crystal, system, method, remark, result
antiparallel ZrSe2 homobilayer with an interlayer registry midway between AbC AcB and AbC BaC, "biaxial strain ε = -4%, site order: bottom to top, uppercase = anion", r2SCAN+rVV10, not checked against measurements, energy relative to AbC AcB stacking 12.15 meV per unit cell; interlayer spacing between the facing atomic planes 3.225 Å
antiparallel bilayer PtSe2 with eclipsed interfacial anions (AbC CbA stacking), "biaxial strain ε = +4%, site order: bottom to top, uppercase = anion", LDA, not checked against measurements, energy relative to AbC AcB stacking 181.53 meV per unit cell; interlayer spacing between the facing atomic planes 3.640 Å
antiparallel bilayer of SnSe2 with its upper layer shifted 1/6 of the cell's long diagonal from AbC CbA stacking, "at -4% biaxial strain, sites lettered from the bottom, anions in capitals, AbC AcB is at 1/3", r2SCAN+rVV10, not checked against measurements, energy relative to AbC AcB stacking 45.24 meV per unit cell; interlayer spacing between the facing atomic planes 3.581 Å; electrostatic potential step (vacuum above minus below) 3.2 mV